Compound & Symmetry & Method & Volume [Å³ per atom] \\
\hline
BaSrTe2 & R3m & PBEsol+D3(BJ) & 37.1 \\
Pd$_3$Zr$_2$Mg & No. 123 & DFT-LDA & 16.9 \\
Ti$_2$Te & No. 194 & DFT (r2SCAN) & 20.2 \\
SrLaZr2O6 & I-42m & DFT (r2SCAN) & 14.0 \\